{"formula": "diamond cubic Si", "sg": "Fd-3m", "case": "interstitial Os, charge 0, spin 1, about Td symmetry, nucleus: Si with 4 Si at 2.35 to 2.36 Å, 8.17 Å from the atom with the most spin, mean of 12 alike", "xc": "HSE06", "remark": "the isotropic part lacks core polarization", "weakest principal silicon-29 hyperfine coupling [MHz]": -1.23, "middle principal silicon-29 HFC value by magnitude [MHz]": -1.24, "²⁹Si principal hyperfine coupling constant of largest magnitude [MHz]": -1.74}